formula	symmetry	method	volume [Å³/atom]
LiLu2CuTe4	P-1, no. 2	r²SCAN+rVV10	27.6